DFT results

HSE03 run on CaPdAs₂(001) surface (Cmcm, no. 63), 9.3 Å film finished: calculated band-gap energy = 0.00 eV
r2SCAN meta-GGA run on Ca3Mg7Ag4 (C2/m), neutral Ca vacancy (14-fold site), 42-atom cell, from the pure elements finished: E_form = 1.92 eV
r2SCAN meta-GGA run on LaRu2Sb2 (Cmme), Mn substituting for Ru (5-fold site), 1 in 12 finished: DOS within ~0.4 eV of E_F = 0.578 states/eV per atom, spin polarization ratio near the Fermi energy = -6.26 %, net μ_spin per cell = 3.853 Bohr magnetons, largest atomic spin magnetic moment = 3.754 Bohr magnetons
PBEsol+SOC run on Fe₅PtPdNi₃ (P4mm, no. 99) finished: DOS within ~0.2 eV of E_F = 0.733 states/eV per atom, largest atomic spin magnetic moment = 2.735 Bohr magnetons, largest magnitude of the atomic orbital moment μ_L = 0.053 Bohr magnetons
DFT (PBEsol) run on TaV₂Ir₃Rh₃Co₃ (P1̄, no. 2) finished: DOS within ~0.4 eV of E_F = 0.751 states/eV per atom, Voigt–Reuss–Hill shear modulus = 180.3 GPa, isotropic Young's modulus in the Voigt–Reuss–Hill (VRH) scheme = 451.3 GPa, highest phonon frequency at q = 0 for the cell used in the calculation = 274.0 cm⁻¹, enthalpy of mixing ΔH_mix from the Pmmm end members VIrRhCo and TaIrRhCo = 13.35 meV atom⁻¹, Poisson's ratio (Voigt–Reuss–Hill average) = 0.252
vdW-DF2 run on NbPtPd4 (Cmmm) finished: DOS within ~0.4 eV of E_F = 0.784 states/eV per atom
HSEsol run on Li₄CuNCl₂(100) surface (Immm, no. 71), 7.2 Å film finished: calculated band-gap energy = 1.70 eV
DFT (PBEsol) run on InSiTe3, Al substituting for Si in a sheet, 1 in 6 (remark: doubtful) finished: work function = 5.30 eV
DFT (PBEsol) run on Rb2TeO4 (I4/mmm), neutral Ar interstitial, 35-atom cell finished: calculated largest eigenvalue gap in the neighborhood of the Fermi level = 1.278 eV, calculated gap between the highest occupied and lowest unoccupied levels = 1.278 eV
optB88-vdW run on Ba₂AgIn₃Sn₄ (C222, no. 21), Ga_{Sn} defect (site 1 of 3), 1 in 12 finished: DOS within ~0.4 eV of E_F = 0.352 states/eV per atom
r2SCAN meta-GGA run on Pd₈ZnIn₂(110) surface (C2/m, no. 12), 3.9 Å film finished: surface formation energy = 1.58 J m⁻²
r2SCAN meta-GGA run on NiAu2Zn2, (001) film, about 11 Å thick (on the ordered crystal's own axes), with Mg for the outermost Zn finished: DOS within ~0.2 eV of E_F = 0.429 states/eV per atom
r2SCAN+SOC run on V4AuSiC2 (P-6m2), (11-20) surface, 4.4 Å film (remark: doubtful: it includes the strain energy of another functional's geometry) finished: surface formation energy = 2.49 J m⁻²
DFT-LDA run on ScZrBi, slab cut parallel to the (001) plane, about 8 Å thick (on the ordered crystal's own axes), with Li for the outermost Sc finished: DOS within ~0.2 eV of E_F = 1.247 states/eV per atom
N12 run on Cd₅S₂SeTe₂ (Cm, no. 8), V_{S}× defect (site 1 of 2), 30-atom cell, from the pure elements (remark: doubtful: it includes the strain energy of another functional's geometry) finished: E_form = 2.68 eV
PBEsol+DMFT run on TaNbMo₂P₄ (P3m1, no. 156), Cl_{P} defect (site 3 of 8), 12.5% Cl finished: largest long-lived d-shell local moment in the paramagnetic state = 0.160 Bohr magnetons, largest instantaneous d-shell magnetic moment = 1.811 Bohr magnetons
DFT (PBEsol) run on Ge(100) surface (P4₃2₁2, no. 96), 11.9 Å film, hydrogen-capped finished: ionization energy = 4.92 eV
HSE06 hybrid DFT run on YIrSi₃(100) surface (I4mm, no. 107), 8.3 Å film finished: calculated band-gap energy = 0.00 eV
DFT-LDA run on Cd2Zn2SSe3 (P3m1), Br substituting for Se (next to 4 Zn), 1 in 12 finished: calculated largest eigenvalue gap in the neighborhood of the Fermi level = 0.432 eV, calculated gap between the highest occupied and lowest unoccupied levels = 0.000 eV
r2SCAN+rVV10 run on TiPt2S5Se (P3m1), P substituting for Se, 1 in 4 finished: substitutional energy = 1.78 eV
BEEF-vdW run on CoAgCu₆ (P4/mmm, no. 123), Co_{Cu}× defect (next to 4 Co and 8 Cu), 32-atom cell, from the pure elements (remark: doubtful: it includes the strain energy of another functional's geometry) finished: E_form = 0.12 eV
DFT (PBEsol) run on Nb2WMo (Fm-3m) (remark: without LO-TO splitting) finished: top zone-centre optical mode = 250 cm⁻¹
r2SCAN meta-GGA run on Ba2CdP2 (Cmc21), (100) surface, 4.4 Å film finished: calculated lowest direct bandgap = 1.353 eV
r2SCAN meta-GGA run on Zr2InC (R-3m), neutral In vacancy, 52-atom cell finished: average outward relaxation of the first-neighbor shell around the defect = -0.021 Å, maximum displacement of a host atom from its unrelaxed position = 0.064 Å
r2SCAN meta-GGA run on Nb₂Ru₆B (Fm3̄m, no. 225), Ti_{Nb} defect, 1 in 8 finished: unit-cell edge length a = 7.894 Å, average distance from the dopant site to its 12 nearest neighbors = 2.791 Å, ΔV_atom/V_atom = -0.262 %
DFT (PBEsol) run on La₂Cu₈AlIn (Immm, no. 71) finished: enthalpy of formation = -0.23 eV per atom
vdW-DF3-opt2 run on Y₂Te₃(001) surface (Fddd, no. 70), 19.3 Å film finished: calculated band-gap energy = 0.77 eV
PET-OMat-S (machine-learned potential) run on Nb₆WCN₆ (P3m1, no. 156) finished: second-order elastic constant C44 = 198.5 GPa, Poisson's ratio (Voigt–Reuss–Hill average) = 0.228
HISS run on YCuP (P-6m2), (11-20) surface, 9.7 Å film finished: calculated band-gap energy = 0.00 eV
r2SCAN meta-GGA run on SrCa₂YPt (P4/mmm, no. 123), Yᵢ× defect, 30-atom cell finished: maximum displacement of a host atom from its unrelaxed position = 3.175 Å
r2SCAN+D4 run on BaH₂O₇Cl₂ (C2/c, no. 15), Br_{Cl} defect, 1 in 4 finished: substitutional energy = 0.37 eV
DFT (PBEsol) run on Ba2CuGa7 (C222), Al substituting for Ga (site 1 of 5), 1 in 21 finished: substitutional energy = 0.16 eV